DFT results

1. L10 NiCu [P4/mmm], (110) surface, 14.2 Å film: DFT-PBE E_surf 1.86 J m⁻²
2. Mg2ZnO3(10-10) slab [#164], 7.8 Å film: DFT-PBEsol E_surf 2.65 J m⁻²
3. NaCrS2(11-20) slab [#164], 5.3 Å film: MACE-MPA-0 (machine-learned potential) E_surf 0.70 J m⁻²
4. Ga3P2As(11-20) slab [#156], 7.7 Å film: MS2 (remark: doubtful: it includes the strain energy of another functional's geometry) E_surf 0.78 J m⁻²